DFT results

delta-Pd2Al3 (space group P-3m1), +2% (11-20) biaxial strain, out-of-plane dimension fixed | PBEsol | density of states within about 0.2 eV of the Fermi energy: 0.241 states/eV per atom | energy difference ΔE with respect to the unstrained lattice: 12.22 meV per atom | average in-plane stress (σ_xx + σ_yy)/2 (tensile > 0): 5.960 GPa
Al1 As5 Ga2 Tl2 (space group R3m) | PBEsol | density of states within about 0.2 eV of the Fermi energy: 0.034 states/eV per atom | Voigt–Reuss–Hill shear modulus: 29.78 GPa | Hill-averaged Young's modulus: 76.35 GPa | C11: 102.2 GPa | C12: 38.24 GPa | C13: 32.62 GPa
Ga1 La2 Ni1 (space group Amm2), using the La2PtGa cell parameters | HSE06 | density of states within about 0.2 eV of the Fermi energy: 0.898 states/eV per atom | mean magnitude of the group velocity on the Fermi surface: 2.789 10⁵ m/s
Hf2 O1 Ti2 (space group P4/mmm), using the Hf2Zr2O cell parameters | LAK | density of states within about 0.2 eV of the Fermi energy: 0.640 states/eV per atom
B20 PtAl (space group P2_13), -0.8% equibiaxial strain in (111) | SCAN | density of states within about 0.2 eV of the Fermi energy: 0.182 states/eV per atom
laitakarite (Bi4Se2S), at p = 4.5 GPa | LDA | density of states within about 0.2 eV of the Fermi energy: 0.100 states/eV per atom
ordered In0.6Al0.4P0.8Sb0.2 (space group R3m) | SCAN+rVV10 | density of states within about 0.2 eV of the Fermi energy: 0.052 states/eV per atom
Co2 Sn1 Zn1 (space group Fm-3m), +2.4% equibiaxial strain in (110) | optB88-vdW | density of states within about 0.2 eV of the Fermi energy: 0.676 states/eV per atom | mean magnitude of the group velocity on the Fermi surface: 3.073 10⁵ m/s | electron spin polarization in an energy window around E_F: 32.06 % | largest local spin magnetic moment μ_spin: 0.250 μB
As3 Ba1 (space group C2/m) | MS0 | density of states within about 0.2 eV of the Fermi energy: 0.036 states/eV per atom
Ag1 As1 Cu2 Te4 (space group I-42m) | MS-B86bl | density of states within about 0.2 eV of the Fermi energy: 0.240 states/eV per atom
HfMnCuRh (space group F-43m), on the lattice of HfMnIrRh | HSE06 | density of states within about 0.2 eV of the Fermi energy: 0.488 states/eV per atom | electron spin polarization in an energy window around E_F: 9.26 % | largest local spin magnetic moment μ_spin: 4.415 μB
AgCu3Al4 (space group Cmmm) | vdW-DF3-opt1 | density of states within about 0.2 eV of the Fermi energy: 0.270 states/eV per atom